Compound	Symmetry	System	Method	Remark	Result
Zr2CuAs4	No. 115	-	DFT (PBEsol)	-	elastic constant C33 139.7 GPa; elastic constant C44 69.60 GPa; Poisson's ratio (Hill average) 0.297; longitudinal speed of sound in a polycrystal 5.218 km/s; transverse speed of sound in a polycrystal 2.806 km/s; elastic Debye temperature 356.1 K
B2PAs	No. 26	+2.4% biaxial strain in the (001) plane, other dimensions held	HSE06 hybrid DFT	-	mean distance to the nearest neighbour 2.017 Å; shortest distance from As to its first shell of neighbours 2.081 Å; longest distance from As to its first shell of neighbours 2.105 Å
Zn2PBr	No. 122	-1.5% uniaxial strain along [001]	r2SCAN meta-GGA	without LO-TO splitting	top optical phonon 412 cm-1
ordered Ca0.5Sr0.5F	No. 166	-	DFT-LDA	-	energy of formation -3.23 eV/atom
L12 TiCo3	-	+0.75% biaxial strain in the (001) plane	SOGGA	-	lowest optical phonon at the zone centre (negative if imaginary) 191.6 cm⁻¹
SnSb2Te4	R-3m	-1.5% uniaxial strain along [1-100]	HSE06 hybrid DFT	-	computed band gap 0.53 eV
CrSi2-type TaGe2	-	+0.75% shear strain between [0001] and [1-100]	EV93	-	density of states within about 0.2 eV of the Fermi level 0.368 states/eV per atom
Cu5Ge	No. 155	+2.4% biaxial strain in the (0001) plane, other dimensions held	DFT (PBEsol)	-	lowest optical phonon at the zone centre (negative if imaginary) 103.8 cm⁻¹
CuInSn	No. 129	-	r2SCAN+rVV10	-	energy of formation -0.02 eV/atom
SrNiSi	No. 129	-	HISS+SOC	-	volume 23.9 Å³/atom
MoRh	P4/mmm	-	RPA@r2SCAN	-	energy of formation -0.18 eV/atom
CsZn4P2As	No. 123	on the lattice of CsCd4P2As	HSE06 hybrid DFT	-	lowest optical phonon at the zone centre (negative if imaginary) -28.65 cm⁻¹
Zr2Ti2GeSi	No. 99	+2% biaxial strain in the (001) plane, other dimensions held	HSE06 hybrid DFT	-	density of states within about 0.2 eV of the Fermi level 0.651 states/eV per atom; energy relative to the unstrained cell 12.68 meV/atom; mean in-plane stress, positive in tension 5.383 GPa
TiSnS2Se2	No. 164	-	r2SCAN+D3(BJ)	-	energy of formation -0.94 eV/atom
Rb3NbSe3Te	No. 160	-	r2SCAN meta-GGA	-	hole mass (harmonic mean over directions) 2.430 m_e
HfZr2S2Se4	P3m1	-1.5% biaxial strain in the (0001) plane	r2SCAN+D3(BJ)	-	lowest optical phonon at the zone centre (negative if imaginary) 20.35 cm⁻¹
In3Ga2P2Sb3	R3m	-	r2SCAN meta-GGA	doubtful: differences from other cells or methods may come from unequal k-meshes, smearings or other settings; without LO-TO splitting	top optical phonon 345 cm-1
Ta8CuRuRh2	No. 139	-	SOGGA11	-	energy of formation -0.18 eV/atom
CaCdGe	No. 129	-	PET-OMat-S (machine-learned potential)	without LO-TO splitting	top optical phonon 172 cm-1
InGa2Zn	No. 123	-	WC	-	energy of formation 0.11 eV/atom
ZrAu5P	No. 123	-	PET-MAD-S 1.6 (machine-learned potential)	-	volume 18.7 Å³/atom
GaAlB3N5	No. 160	at 20 GPa	HSE06 hybrid DFT	-	volume 7.3 Å³/atom
CrB-type YSi	-	+1.6% uniaxial strain along [100], other dimensions held	HSE06 hybrid DFT	without LO-TO splitting	top optical phonon 343 cm-1
CdAl2GeN4	No. 121	-	N12	-	elastic Debye temperature 626.8 K
TiTa2NbC2	No. 6	-	r2SCAN meta-GGA	-	density of states within about 0.2 eV of the Fermi level 0.587 states/eV per atom; Drude plasma energy (mean over directions) 3.549 eV; resistivity times mean free path, ρλ (mean over directions) 13.80 10⁻¹⁶ Ω m²
MnTeF	P3m1	-	r2SCAN+rVV10	not the ground state	net moment 1.48 μB/atom
ordered Zr0.5Ti0.5Se2	No. 10	-	PBEsol+DMFT	-	largest lasting moment of a d shell in the paramagnet 0.000 μB; largest instantaneous moment of a d shell 1.453 μB; mass enhancement of the quasiparticles 1.055
LiScAgAl	No. 216	-	rev-vdW-DF2	-	lowest optical phonon at the zone centre (negative if imaginary) 171.9 cm⁻¹
RaBaSe2	No. 166	-	SOGGA	-	lowest optical phonon at the zone centre (negative if imaginary) 63.76 cm⁻¹
Sr4Sc4In3Ga	No. 107	-	optB88-vdW	-	density of states within about 0.4 eV of the Fermi level 0.752 states/eV per atom
Ru4Ni2AlGa5	No. 107	-	DFT (PBEsol)	-	bulk modulus 206 GPa
CaZnAl	No. 189	-	HSE06 hybrid DFT	-	density of states within about 0.2 eV of the Fermi level 0.347 states/eV per atom